adsorbed H atom on the bare (100) surface of TiN, θ = 0.86 nm⁻² by r2SCAN+rVV10 => E_def,surf 0.42 eV, interaction energy of the deformed adsorbate and surface -2.67 eV, E_ads,nl (nonlocal dispersion part of the adsorption energy) -0.02 eV, change in zero-point vibrational energy on adsorption 0.16 eV, largest harmonic wavenumber of the adsorbed species 1515 1/cm
3-hexyne adsorbed on amorphous SiO2 with 2.1 OSiMe3 and 2.1 OH per nm², molecularly adsorbed at 0.69 per nm² by r2SCAN+rVV10 (remark: distant slab atoms move, so it may depend on the cell's size; one small patch, and a learned potential made the glass; the surface is metastable, as it has a lower form; at best metastable, as a reacted form is lower in r2SCAN+rVV10) => E_def,surf 0.11 eV, deformation energy of the adsorbate 0.01 eV, interaction energy of the deformed adsorbate and surface -0.79 eV, E_ads,nl (nonlocal dispersion part of the adsorption energy) -0.58 eV
MoF6 on the rutile SnO2 (110) surface, bare, molecularly adsorbed at 0.78 per nm² by r2SCAN+rVV10 (remark: the gap nearly closes, so it's sensitive to the cell and method; at best metastable, as a reacted form is lower in r2SCAN+rVV10) => E_def,surf 0.08 eV, deformation energy of the adsorbate 0.18 eV, interaction energy of the deformed adsorbate and surface -1.30 eV, E_ads,nl (nonlocal dispersion part of the adsorption energy) -0.39 eV
TiCl4 adsorbed on Si0.5Ge0.5(100)-(2×1), with one H on each dimer atom, coverage 0.82 per nm², intact by r2SCAN+rVV10 (remark: one random arrangement of the alloy) => E_def,surf 0.02 eV, deformation energy of the adsorbate 0.01 eV, interaction energy of the deformed adsorbate and surface -0.43 eV, E_ads,nl (nonlocal dispersion part of the adsorption energy) -0.35 eV, change in zero-point vibrational energy on adsorption 0.01 eV, largest harmonic wavenumber of the adsorbed species 492 1/cm
Ti(OMe)4 adsorbed on hydroxylated monoclinic ZrO2(-111), with 4.5 bridging OH per nm², coverage 0.75 per nm², intact by r2SCAN+rVV10 (remark: a bond of the surface opens) => E_def,surf 1.23 eV, deformation energy of the adsorbate 1.97 eV, interaction energy of the deformed adsorbate and surface -6.77 eV, E_ads,nl (nonlocal dispersion part of the adsorption energy) -0.71 eV
atomic Br adsorbed on fluorinated α-Al2O3(0001), with 15.3 bridging F per nm², θ = 0.73 nm⁻² by r2SCAN+rVV10 => E_def,surf 0.00 eV, interaction energy of the deformed adsorbate and surface -0.16 eV, E_ads,nl (nonlocal dispersion part of the adsorption energy) -0.10 eV, change in zero-point vibrational energy on adsorption 0.00 eV
MoF6 adsorbed at the hydroxylated (001) surface of anatase TiO2, with a terminal OH density of 4.7 nm⁻², molecularly adsorbed at 0.78 per nm² by r2SCAN+rVV10 (remark: the real surface's reconstruction is left out; at best metastable, as a reacted form is lower in r2SCAN+rVV10) => E_def,surf 2.07 eV, deformation energy of the adsorbate 2.79 eV, interaction energy of the deformed adsorbate and surface -6.18 eV, E_ads,nl (nonlocal dispersion part of the adsorption energy) -0.47 eV
TiBr4/NiSi(010), clean surface, Pnma setting (b shortest), molecularly adsorbed at 0.89 per nm² by r2SCAN+rVV10 (remark: the thin slab distorts; the surface is metastable, as it has a lower form; at best metastable, as a reacted form is lower in r2SCAN+rVV10) => E_def,surf 0.25 eV, deformation energy of the adsorbate 2.75 eV, interaction energy of the deformed adsorbate and surface -5.45 eV, E_ads,nl (nonlocal dispersion part of the adsorption energy) -0.68 eV, change in zero-point vibrational energy on adsorption 0.00 eV, largest harmonic wavenumber of the adsorbed species 355 1/cm